DFT results

Within DD-PBE0 on HSE06 geometries, a niobium substitutional in silicon-I (charge -1, spin 1, about Td symmetry, nucleus: Si with 3 Si at 2.34 Å and 1 Nb at 2.50 Å, 2.5 Å from the atom with the most spin, mean of 4 alike) (remark: the isotropic part lacks core polarization) is found to have an isotropic HFCC of ²⁹Si of 26.1 MHz and a ²⁹Si anisotropic HFCC A_aniso (A∥ = A_iso + 2A_aniso) of 0.65 MHz.